Simulation summary

Task: estimate the PBEsol result for neutral Vac_Sr (site 3 of 3) in monoclinic ordered Ba₀.₅Sr₁.₅Zn (C2/m, monoclinic) (periodic cell with 36 atoms).
Answer: DOS within ~0.4 eV of EF 1.193 states/eV per atom

Q: What does r2SCAN give for Ti_Au in cubic gold (Im3̄m, cubic) (substituted fraction x = 1/32)?
A: The DOS within ~0.4 eV of EF is 0.296 states/eV per atom.

Q: What does PBEsol give for MnFe5PtPd (Amm2)?
A: The DOS within ~0.4 eV of EF is 0.952 states/eV per atom, the spin polarization near the Fermi level is -28.98 % and the largest atomic spin magnetic moment is 3.263 μB.

Task: estimate the rev-vdW-DF2 result for triclinic Ba₉In₄N (barium indium nitride) (P1̄, triclinic).
Answer: DOS within ~0.4 eV of EF 0.999 states/eV per atom

Q: What does WC give for tetragonal Mn₄Pd₅Ag intermetallic (P4/mmm, tetragonal) (remark: not the ground state)?
A: The DOS within ~0.4 eV of EF is 0.451 states/eV per atom, the spin polarization near the Fermi level is -27.94 % and the largest atomic spin magnetic moment is 3.980 μB.

Task: estimate the BEEF-vdW result for orthorhombic CaAuAl intermetallic (Pnma, orthorhombic).
Answer: DOS within ~0.4 eV of EF 0.444 states/eV per atom

Q: What does LDA give for Zn_In (site 1 of 2) in orthorhombic Ti₁₂In₃Sn intermetallic (Pmmm, orthorhombic) (substituted fraction x = 1/6)?
A: The DOS within ~0.4 eV of EF is 1.423 states/eV per atom.

Q: What does HISS give for Ag substituting for Ru (next to 11 Cu and 1 Ru) in Ru3Cu8 (C2/m) (1 in 9)?
A: The DOS within ~0.4 eV of EF is 0.421 states/eV per atom.

Q: What does SCAN give for Ti_Hf in tetragonal HfPd₅Al intermetallic (P4/mmm, tetragonal) (25% Ti-doped)?
A: The DOS within ~0.4 eV of EF is 0.214 states/eV per atom.

Task: estimate the HISS result for Y_Ta in theta-tantalum nitride (substituted fraction x = 1/18).
Answer: DOS within ~0.4 eV of EF 0.202 states/eV per atom

Q: What does PBEsol give for Fe_Ni (site 2 of 2) in monoclinic Ni₂CuAl₄ intermetallic (C2/m, monoclinic) (12.5% Fe-doped)?
A: The DOS within ~0.4 eV of EF is 0.353 states/eV per atom, the spin polarization near the Fermi level is -2.51 %, the net magnetic moment of the simulation cell (spin only) is 0.912 μB and the largest atomic spin magnetic moment is 0.800 μB.

Q: What does LDA give for Si_C in orthorhombic ditungsten carbide (substituted fraction x = 1/8)?
A: The DOS within ~0.4 eV of EF is 0.510 states/eV per atom.

Q: What does PBEsol give for tetragonal WIr₂Al intermetallic (P4/mmm, tetragonal)?
A: The DOS within ~0.4 eV of EF is 0.299 states/eV per atom, the modulus of rigidity (Hill average) is 180.0 GPa, the aggregate Young's modulus Y (VRH) is 449.8 GPa, the elastic stiffness constant C11 is 602.3 GPa, the elastic stiffness constant C12 is 128.9 GPa and the elastic stiffness constant C13 is 199.6 GPa.

Task: estimate the AM05 result for tetragonal La₃ScSn₁₂ intermetallic (P4/mmm, tetragonal).
Answer: DOS within ~0.4 eV of EF 0.581 states/eV per atom

Task: estimate the r²SCAN+D3(BJ) result for tetragonal Rh₄Al intermetallic (I4/m, tetragonal).
Answer: DOS within ~0.4 eV of EF 0.886 states/eV per atom

Q: What does PBEsol give for orthorhombic LaY₃Te₄ (lanthanum yttrium telluride) (Cmmm, orthorhombic)?
A: The DOS within ~0.4 eV of EF is 0.613 states/eV per atom.